Formula & Symmetry & Case & Method & Remark & Result \\
\hline
In$_3$BN$_2$P$_2$ & P3m1 & - & r2SCAN & - & V/N 17.1 Å^3/atom \\
ScSbSe3 & P21/m & +0.8% biaxial strain in the (001) plane & DD-r2SCANH & - & calculated E$_{gap}$ 1.29 eV \\
Ba3NaTa4Ir4 & I4mm & - & PET-MAD-S 1.6 (machine-learned potential) & - & C$_{44}$ 17.78 GPa; Hill-averaged Poisson ratio 0.270; aggregate compressional wave velocity V$_P$ 2.967 km/s; transverse acoustic velocity v$_T$ in polycrystalline form 1.666 km/s; θ$_D$ from elastic constants 183.6 K \\
B2 CoGa & Pm$\bar{3}$m & +1.5% biaxial strain in (111), no Poisson relaxation & r2SCAN+rVV10 & - & density of states N(E) averaged over approximately E$_F$ ± 0.2 eV 0.644 states/eV per atom; average v$_F$ 2.565 10⁵ m/s; E(ε) − E(0) 7.717 meV/atom; direction-averaged in-plane stress σ$_{ip}$ (positive for tension) 6.875 GPa \\
La2OsIrSi4 & Amm2, #38 & - & HSE06 & - & density of states N(E) averaged over approximately E$_F$ ± 0.2 eV 0.291 states/eV per atom \\
C7H4NiO2S7 & C2/c & - & r2SCAN+D3(BJ) & - & calculated E$_{gap}$ 0.68 eV \\
BaAl$_2$Ga$_2$O$_7$ & P6$_3$/m & at a pressure of 1.5 GPa & optB88-vdW & - & calculated E$_g$ (direct) 4.144 eV \\
TiAg$_6$Al$_5$ & Cmmm & +1.5% biaxial strain in (001), no Poisson relaxation & PBEsol & - & calculated E$_{gap}$ 0.00 eV \\
Nb2Ni & Cmmm & Cmmm order & LDA & doubtful: it includes the strain energy of another functional's geometry & ΔE vs. Fmmm order 93.39 meV/atom \\
SrMgNi$_4$Sn$_2$ & R$\bar{3}$m & same cell size and shape as SrMgPd$_4$Sn$_2$ & OFR2 & - & calculated E$_{gap}$ 0.00 eV \\
K2MgCl2I2 & I4/mmm & - & LDA & - & K$_0$ 24 GPa \\
SrMnNiSi$_2$ & C2 & - & r2SCAN & - & net spin moment 0.38 μB/atom \\
Li2HgSiSe4 & I-42m & - & WC & - & V/N 23.6 Å^3/atom \\
UIr$_2$Si$_2$ & I4/mmm & - & PBEsol & - & net spin moment 0.00 μB/atom \\
AgIn$_6$Bi & P4/mmm & - & MACE-MPA-0 (machine-learned potential) & doubtful: it relaxed to a cell whose proportions differ from the given one's by over 8% & V/N 26.7 Å^3/atom \\
titanium orthosilicate & Cmmm & - & WC & - & orientationally averaged effective hole mass (harmonic average) 1.717 m0 \\
Cr6InSi & Pm-3 & -1% biaxial strain in the (001) plane & r2SCAN+rVV10 & - & density of states N(E) averaged over approximately E$_F$ ± 0.2 eV 0.591 states/eV per atom \\
NaCaPbNbO$_6$ & F$\bar{4}$3m & - & MACE-MPA-0 (machine-learned potential) & - & V/N 14.2 Å^3/atom \\
Si$_3$C$_2$Ge & Cm & (001) biaxial strain, ε = +0.75% & PBEsol & - & longest C–X distance (X = first-shell neighbor) 2.046 Å; strain along the (001) plane normal -0.566 % \\
ReSTe & F$\bar{4}$3m & uniaxially strained by -3% along [110] & SCAN0 & doubtful: the step to a band edge, which was taken from another method's bands, may not hold here & calculated E$_{gap}$ 0.96 eV \\
Pd$_3$PtNi$_6$ & Pm & ordering with Pm symmetry, 18% of pairs unlike & EAM (force field) & - & energy difference ΔE with respect to the Pm arrangement having 54% dissimilar-atom pairs -19.26 meV/atom \\
K$_2$InH$_5$ & P4/mmm & - & PET-OMAD-S (machine-learned potential) & - & K$_0$ 16 GPa \\
RbTlSc$_2$S$_4$ & P$\bar{6}$m2 & - & HSE06 & - & K$_0$ 53 GPa \\
Na$_2$TlAsO$_4$ & I$\bar{4}$2m & - & SevenNet-l3i5 (machine-learned potential) & - & minimum optical phonon frequency ω$_{min}$ at the Γ point (imaginary modes negative) 49.23 cm⁻¹ \\
MgY2 & I4/mmm & - & LDA & - & calculated E$_{gap}$ 0.00 eV \\
TaNb$_3$AsP$_3$ & Cm & (001) biaxial strain, ε = -3% & TPSS & - & density of states N(E) averaged over approximately E$_F$ ± 0.2 eV 0.135 states/eV per atom \\
YRhC & P4$_2$/mmc & - & LDA & - & density of states N(E) averaged over approximately E$_F$ ± 0.2 eV 0.503 states/eV per atom \\
C6H3F3 & C2/c & at 6 GPa & SevenNet-l3i5+D3(BJ) (machine-learned potential) & doubtful: it relaxed to a cell whose proportions differ from the given one's by over 8% & minimum optical phonon frequency ω$_{min}$ at the Γ point (imaginary modes negative) -34.26 cm⁻¹ \\
MnZn$_3$Te$_2$Se$_2$ & Cmm2 & - & r2SCAN & not the ground state & orientationally averaged effective hole mass (harmonic average) 0.323 m0; shear modulus (VRH average) 21.03 GPa; E$_{Hill}$ 51.62 GPa; maximum atom-resolved spin moment 4.287 μB; Hill-averaged Poisson ratio 0.228; aggregate compressional wave velocity V$_P$ 3.358 km/s \\
CuScS$_2$ & I$\bar{4}$2d & - & BEEF-vdW & - & ΔE$_f$ -1.23 eV/atom \\
Ca$_2$AuO$_2$Cl & R$\bar{3}$m & (0001) biaxial strain, ε = -1% & PBEsol & - & V/N 18.3 Å^3/atom \\
SrNiSO$_6$ & P312 & - & HSE06 & - & calculated E$_g$ (direct) 3.099 eV \\